DFT results

## Ga1 Ir1 Ti6 (No. 200), (201) surface plane
GGA-PBEsol results
surface formation energy: 2.25 J/m²